DFT results

formula; symmetry; functional; shear modulus [GPa]; Young's modulus [GPa]
AgCd2InS4; Pmn21; r2SCAN+rVV10; 15; 41